Calculated properties

With PBEsol on HSE06 geometries, we obtain for the mean line of the regular C atoms inside the 4H-SiC in a stack of SiO2 on 4H-SiC(1-100) (remark: one small model of the interface) a standard deviation over atoms of the initial-state C 1s shift of 0.06 eV.